* MgZr2Sn (P4/mmm): r2SCAN meta-GGA mean interband ε2 from 800 to 2500 nm 22
* Sc4TiRu5 (P4/mmm): r2SCAN meta-GGA resistivity times mean free path along worst axis 9.91 ×10⁻¹⁶ Ω m²
* CaY₂Te₄ (calcium yttrium telluride) (P2/m): r²SCAN+rVV10 elastic constant (C44) 24.6 GPa, elastic constant (C55) 29.2 GPa, elastic constant (C66) 27.1 GPa, elastic constant (C15) -12.5 GPa, elastic constant (C25) 8.1 GPa, elastic constant (C35) -2.7 GPa
* C₁₈H₁₀F₂N₂O₄ (P2₁/c): r²SCAN+rVV10 mean Bader basin volume (C) 8.9 Å³, mean Bader basin volume (H) 5.1 Å³, mean Bader basin volume (O) 16.8 Å³, mean Bader basin volume (N) 13.8 Å³, mean Bader basin volume (F) 15.3 Å³
* Y₂NpO₆ (yttrium neptunium oxide) (P4₂/mnm): r²SCAN+U mean Bader basin volume (Y) 12.7 Å³, mean Bader basin volume (Np) 14.1 Å³, mean Bader basin volume (O) 15.4 Å³
* Au₂ZrGe (gold zirconium germanide) (P4/mmm): r2SCAN meta-GGA nearest neighbours (Au–Au) 2.78 Å, nearest neighbours (Zr–Ge) 2.78 Å
* C₁₃H₁₁ClN₂O₇ (P-1): r²SCAN+rVV10 shifted to the HSE06 gap refractive index at 589 nm (at 25° from a) 1.63, refractive index at 589 nm (at 37° from b) 1.82, refractive index at 589 nm (at 4° from c) 1.93
* Bi₃O₄Cl (C2/c): r²SCAN + SOC valence spin splitting 0.00 meV, valence spin splitting coefficient α 0.00 eV Å, conduction spin splitting 0.00 meV, conduction spin splitting coefficient α 0.00 eV Å
* MnSrGe₂O₆ (C2/c): r²SCAN+U electrons per atom (filled shells, O 2p) 5.1, band centre from the valence band top (filled shells, O 2p) -4.01 eV
* CaZr4N6 (Cmcm): r2SCAN meta-GGA nearest neighbours (Zr–N) 2.02 Å, nearest neighbours (Ca–N) 2.35 Å
* Li₃Sr₂MoO₆ (lithium strontium molybdenum oxide) (C2/m): r²SCAN+U largest spin moment within a sphere 0.55 μB
* cadmium oxide (Pm-3n): r2SCAN meta-GGA mean Bader charge (Cd) 1.21 e, mean Bader charge (O) -1.21 e